Within r2SCAN meta-GGA, Ni2Cu3Zn2 (space group P-1) is found to have a Drude plasma frequency of 6.37 eV, a √⟨v_F²⟩ of 6.23 ×10⁵ m/s, a figure of merit ρ0λ of 7.99 ×10⁻¹⁶ Ω m², an ωp,min of 6.19 eV, a Drude plasma energy (maximum over directions) of 6.59 eV and a ρ0λ along the best axis of 7.60 ×10⁻¹⁶ Ω m². Within r2SCAN+rVV10, Ga2SnBi2 (space group P4/mbm) is found to have a Drude plasma frequency of 6.74 eV, a √⟨v_F²⟩ of 9.77 ×10⁵ m/s, a figure of merit ρ0λ of 11.2 ×10⁻¹⁶ Ω m², an ωp,min of 6.18 eV, a Drude plasma energy (maximum over directions) of 7.74 eV and a ρ0λ along the best axis of 8.70 ×10⁻¹⁶ Ω m². trigonal CaAu₂Zn₂In (space group P3̄m1) was studied in r2SCAN meta-GGA, where its Drude plasma frequency equals 6.77 eV, its √⟨v_F²⟩ equals 10.8 ×10⁵ m/s, its figure of merit ρ0λ equals 12.0 ×10⁻¹⁶ Ω m², its ωp,min equals 5.09 eV, its Drude plasma energy (maximum over directions) equals 7.47 eV and its ρ0λ along the best axis equals 10.3 ×10⁻¹⁶ Ω m². orthorhombic Y₃GaS (space group Cmcm) was studied in r2SCAN+rVV10, where its Drude plasma frequency equals 2.47 eV, its √⟨v_F²⟩ equals 3.20 ×10⁵ m/s, its figure of merit ρ0λ equals 28.9 ×10⁻¹⁶ Ω m², its ωp,min equals 1.64 eV, its Drude plasma energy (maximum over directions) equals 3.56 eV and its ρ0λ along the best axis equals 16.0 ×10⁻¹⁶ Ω m².